| formula | case | method | remark | result |
|---|---|---|---|---|
| amorphous Ga-Zn mixed oxide with a molar Ga-to-Zn ratio of 1:1 | O atom (bonded to 2 Ga and 2 Zn; to 1 Ga and 2 Zn without the defect; 3.90 Å from the defect) at an O vacancy holding two H (charge 0; as two H on metals; the missing O was bonded to 2 Ga and 1 Zn; nearest metals Ga at 1.8 Å, Zn at 2.0 Å, Zn at 3.0 Å, Zn at 3.1 Å and Ga at 3.2 Å) | r2SCAN meta-GGA | not checked against measurements; a learned potential made the glass; includes a lasting rearrangement of the glass; with the core hole its sign may differ | initial-state O 1s binding-energy shift (relative to its element's mean in the defect-free film) 0.08 eV; initial-state O 1s binding-energy shift (relative to the same atom without the defect) 0.46 eV |
| an uncharged 180° domain wall in an SnS-type monolayer of PbGeSe2 (Ge and Se above, Pb and Se below) | started on a row with a lower metal, two walls per 6 cells | DFT-LDA | not checked against measurements; the wall may be at a saddle, and functionals differ widely | wall energy (negative if stripes are preferred) 33.73 meV/Å; peak polar displacement between the walls as a share of the uniform layer's 1.04 |